First-principles data

compound, symmetry, system, method, remark, E_f [eV]
Al2AgMgSr, Imm2, "neutral magnesium antisite on the strontium site (MgSr), 25-atom host supercell, chemical potentials taken from the elemental phases", rev-vdW-DF2, doubtful: it includes the strain energy of another functional's geometry, 1.70
SnRh3, P6_3/mmc, "neutral tin antisite on the rhodium site (SnRh), 24-atom simulation cell, Sn-rich chemical potentials", SCAN, doubtful: it includes the strain energy of another functional's geometry, -0.28
BiZnPd6, P4/mmm, "neutral zinc antisite on the bismuth site (ZnBi), 32-atom host supercell, chemical potentials taken from the elemental phases", vdW-DF3-opt2, doubtful: it includes the strain energy of another functional's geometry, 0.20
Pt8LaCa3, P3m1, "neutral vacant calcium site (VCa) (next to 4 Ca and 12 Pt), 36-atom host supercell, chemical potentials taken from the elemental phases", r2SCAN+SOC, doubtful: it includes the strain energy of another functional's geometry, 2.43
SnIn3Au4Sb4, Cm, "neutral tin antisite on the antimony site (SnSb) (site 2 of 4), 36-atom host supercell, chemical potentials taken from the elemental phases", HSE06 hybrid DFT, doubtful: it includes the strain energy of another functional's geometry, -0.27
Pd4Y3Mg, P4/mmm, "neutral yttrium antisite on the magnesium site (YMg), 32-atom host supercell, chemical potentials taken from the elemental phases", HSE06 hybrid DFT, doubtful: it includes the strain energy of another functional's geometry, -0.41
Al4CdP4Se, R3m, "neutral phosphorus antisite on the aluminum site (PAl) (site 1 of 4), 40-atom host supercell, chemical potentials taken from the elemental phases", r2SCAN+D3(BJ)-ATM, -, 3.28
MnCuSrSe3, P2_1/m, "neutral vacant selenium site (VSe) (next to 3 Mn), 24-atom host supercell, chemical potentials taken from the elemental phases", r2SCAN+rVV10, doubtful: it includes the strain energy of another functional's geometry, 1.33